DFT results

At the optB88-vdW//rev-vdW-DF2 level, CH₃C(C)CC(CH)CH₃* dissociation into CH₃C(C)CCCH₃* and CH* on Ru(101̄1) (remark: not checked against measurements) shows a reaction energy E_rxn, non-interacting separate adsorbates of -0.73 eV. According to optB88-vdW//rev-vdW-DF2, the reaction MoH2Cp2* + O* → MoH2(Cp)* + cyclo[CH(O)CHCHCHCH]* on Mo(321) (remark: this method puts whole depositions too far uphill) has a reaction energy E_rxn, non-interacting separate adsorbates of 0.38 eV.